{"formula": "ordered Sn₀.₅Si₀.₃₇₅Ge₀.₁₂₅", "sg": "#156", "xc": "OFR2", "remark": "doubtful: it includes the strain energy of another functional's geometry", "mixing energy relative to SnGe and SnSi in the P63/mmc structure [meV/atom]": 2.317}